DFT results

Compound  Symmetry  Functional  Result
Sc8Fe2Au  C2/m  r²SCAN  partial DOS of Sc 3d states at E_F per eV and Sc atom 0.65; partial DOS of Fe 3d states at E_F per eV and Fe atom 0.41; partial DOS of Au 5d states at E_F per eV and Au atom 0.040
BaAg2Hg2O4  P4/nbm  r²SCAN  elastic constant C11 77.3 GPa; elastic constant C12 39.4 GPa; elastic constant C13 44.3 GPa; elastic constant C33 125 GPa; elastic constant C44 14.4 GPa; elastic constant C66 27.7 GPa
USc3Na3Te8  R-3m  r2SCAN+rVV10  splitting between the top valence band and the next same-spin band 0.34 eV
BaCaAu2Zn2  P-3m1  r²SCAN  bulk modulus K 50 GPa